DFT results

At the DD-PBE0 on HSE06 geometries level, the nitrogen-vacancy pair (N_O–V_In) in InGaZnO4 (space group #10) (Ga and Zn ordered in rows, charge 0, spin 1, on the In site with 6 O at a mean 2.19 Å and the O site with 1 Ga and 3 In at a mean 2.15 Å, about C1 symmetry, nucleus: Ga with 5 O at 1.86 to 2.09 Å, 4.49 Å from the atom with the most spin) shows a ⁶⁹Ga quadrupole coupling constant of -17.5 MHz and an integrated spin magnetization in the atom's Voronoi volume of 0.000 electrons.
At the RPBE//rev-vdW-DF2 level, dissociation of adsorbed cyclo[CH(O)CHCH2CHCHCH] into cyclo[CCH(O)CHCH2CHCH]* and H* on Ir(211) shows a forward activation barrier from the adsorbed reactant of 1.46 eV.
According to HSE06-D3(BJ)//r2SCAN+rVV10, the reaction O-H* + Hf(NMe2)4 → O-Hf(NMe2)3* + HNMe2 (Hf(NMe2)4 = tetrakis(dimethylamido)hafnium) at a full inhibitor layer of acetic acid (bound by AcOH + OH* → C2H3O2* + H2O; 0.7 per nm²) on methylated a-SiO2 slab modeling SiOCH, bearing 2.8 Si-CH3 groups and 1.4 OH groups per nm² (1.45 nm² surface unit cell) (remark: not checked against measurements; one patch of a glass that a learned potential made; the slab may have a lower form; the top may be a constrained point on the way into the layer) has a transition-state energy referenced to the reactants at infinite separation of -0.41 eV.
According to optB88-vdW//r2SCAN+rVV10, the reaction Ru(tmm)(CO)3 → Ru(tmm)(CO)3* (between the inhibitors; Ru(tmm)(CO)3 = tricarbonyl(trimethylenemethane)ruthenium) at a full inhibitor layer of (dimethylamino)trimethylsilane (bound by SiMe3(NMe2) → SiC5H14N* + ½ H2; 2.0 per nm²) on bare Mo(110) (1.54 nm² cell) (remark: not checked against measurements; its electronic state is in doubt; the inhibitors move aside, over an unknown barrier; the top may be a constrained point on the way into the layer) has an activation barrier from the adsorbed state of 0.69 eV.
At the DFT (LDA) level, wurtzite GaN with 16.7% Zn and 16.7% Hf on the cation sublattice ((0001) film, 0% biaxial strain, one Ga32Zn8Hf8N48 SQS, single-domain) (remark: not checked against measurements) shows an elastic stiffness constant C11 of 301 GPa, an elastic stiffness constant C12 of 141 GPa, an elastic stiffness constant C13 of 121 GPa, an elastic stiffness constant C33 of 274 GPa and an elastic stiffness constant C44 of 76 GPa.
According to r2SCAN on r2SCAN+rVV10 geometries, Mg in place of Hf at the 180° domain wall on (010) in polar orthorhombic (Pca21) HfO2 (with the tetragonal pattern reversed and the polar layers in register, which is locally Pbca, charge -2, defect at (0, 0, 0) of the non-polar parent's cell, one defect per 53 Å² of wall, wall moving with oxygen crossing the cation plane) (remark: not checked against measurements) has a total barrier to moving the same area of domain wall with no defect present of 0.856 eV.
At the PBE0-D3(BJ) on r2SCAN+rVV10 geometries level, the reaction Si-CH3 + H2S → Si-SH + CH4 of one molecule with one Si-CH3 bond in organosilicate glass (SiCOH) with two methyl groups to three Si (modelled as Si27C18O45H54) (at one 1.84 Å bond picked as typical, with the attacked Si bonded to 3 O and 1 C, and the leaving C to 3 H and 1 Si at angles of 111°, 111° and 111° to the bond) (remark: not checked against measurements; the glass is a bond-switching model) shows an initial-state energy (molecule next to the bond) referenced to the free gas and the bare glass of -0.13 eV.
According to rev-vdW-DF2//r2SCAN+rVV10, the removal of one surface atom as RuCl3(g) on initially bare Ru(0001), after adsorbing 7.9 Cl per nm² (0.76 nm² cell) (remark: not checked against measurements; an upper bound) has an E_rem, lowest value among the sites found, any ligands sourced from the surface of 7.24 eV.
At the ωB97M-V//r2SCAN+rVV10 level, the reaction Ru(tmm)(CO)2* + H2 → Ru(tmm)(CO)(H2)* + CO on amorphous Si3N4 with 4.3 NH2 and 4.3 NH per nm², carrying the product of Ru(tmm)(CO)3 → Ru(tmm)(CO)2* + CO (1.16 nm² surface unit cell) (remark: not checked against measurements; its edge-sharing tetrahedra may be unusually reactive; one patch of a glass that a learned potential made; the slab has a lower form) shows a reaction energy from the separated reactants to the adsorbed products of 0.81 eV, an overall energy change of reaction from isolated reactants to isolated products of 1.02 eV and an energy required to desorb the gaseous product of 0.21 eV.
According to PBEsol on HSE06 geometries, the fluorine-hydrogen pair (F_O–H_i) in monoclinic HfO2 (space group #14) (charge +1, spin 1/2, on the O site with 3 Hf at a mean 2.08 Å, about C1 symmetry, nucleus: Hf with 7 O at 2.06 to 2.25 Å, 3.2 Å from the atom with the most spin) (remark: this charge is never the stable one) has an integrated spin magnetization in the atom's Voronoi volume of 0.135 electrons.
At the ωB97M-V//ωB97X-D3(BJ) level, dissociative electron attachment to gas-phase AuCl3 yielding AuCl2⁻ + Cl (remark: not checked against measurements) shows an Eth (thermochemical, 0 K) of -3.25 eV.
According to r2SCAN + harmonic transition-state theory, an O vacancy near the interface of amorphous Al2O3 on amorphous InGa3Zn2O8 (1.1 Å into the amorphous InGa3Zn2O8 from interface 1, total charge +2, reaction: H in the O vacancy + H on a nearby anion → the vacancy + H2) (remark: one path at one site in one model; only H's modes are counted; no tunnelling; not checked against measurements) has a hydrogen/deuterium rate ratio of the back reaction at 125 °C of 1.5 and a hydrogen/deuterium rate ratio of the back reaction at 400 °C of 1.6.
At the PBEsol (partly with r2SCAN force constants) + T-matrix and Boltzmann transport level, an indium substitutional on boron (In_B) in cubic BN (uncharged defects, concentration 1×10^20 cm^-3) (remark: the same calculation in r2SCAN missed its lab check; from a small supercell, whose images affect the defect strongly) shows a mean phonon scattering rate at 3 THz due solely to defect-induced IFC changes of 0.17 ns⁻¹, a mean phonon scattering rate at 4 THz due solely to defect-induced IFC changes of 0.56 ns⁻¹, a mean phonon scattering rate at 6 THz due solely to defect-induced IFC changes of 3.6 ns⁻¹, a mean phonon scattering rate at 8 THz due solely to defect-induced IFC changes of 18 ns⁻¹, a mean phonon scattering rate at 12 THz due solely to defect-induced IFC changes of 200 ns⁻¹ and a mean phonon scattering rate at 16 THz due solely to defect-induced IFC changes of 120 ns⁻¹.
According to HISS + transition-state theory with a kT/h prefactor, a Si dangling bond (backed by two Si and one Ge) near the interface of HfO2/SiO2 on Si0.75Ge0.25(001) strained to Si (0.4 Å into the Si0.75Ge0.25 from interface 1, the upper (001) face of Si0.75Ge0.25 against SiO2, total charge +1, reaction: Si-H + H in a bond of the channel → bare Si + H2) (remark: one path at one site in one model; the same calculation in HSE06 missed its lab check) has a decadic logarithm of the ZPVE-corrected rate constant of the reverse reaction in s⁻¹ at 125 °C of 5.5 and a decadic logarithm of the ZPVE-corrected rate constant of the reverse reaction in s⁻¹ at 400 °C of 8.8.
At the r2SCAN+rVV10 level, the band of the twist of CH2 bonded to C and Si (mixed with the rock of CH3 bonded to C; the higher in wavenumber of 2 such; one mode per cell) at the reacting site after the step Si-H* + Si(nPr)Cl3 → Si-Si(nPr)Cl2* + HCl on Si(100)-(2×1):H with one H bonded to each Si of every dimer (1.2 nm² supercell) (remark: not checked against measurements; this method's intensities are noisy on Si and Ge, and weak ones by twofold or more; the product may have lower forms) shows an IR band intensity per simulation cell (electric field along the surface normal) of 0.3 km/mol.
According to harmonic transition-state theory on r2SCAN+rVV10//rev-vdW-DF2, WO2Cl2(a) + Si(a) → WO2Cl(a) + SiCl(a) on tetragonal WSi2(112) (Si-terminated) (remark: the same calculation in rev-vdW-DF2 missed its lab check on barriers; the surface itself rearranges) has a log10 of the forward rate constant in s⁻¹ at 200 °C, per site at unit coverages of 4.6, a log10 of the forward rate constant in s⁻¹ at 300 °C, per site at unit coverages of 6.1, a log10 of the forward rate constant in s⁻¹ at 400 °C, per site at unit coverages of 7.1 and a log₁₀(k_−1/s⁻¹), reverse step, per site with θ = 1 for each reacting adsorbate, T = 300 °C of 2.0.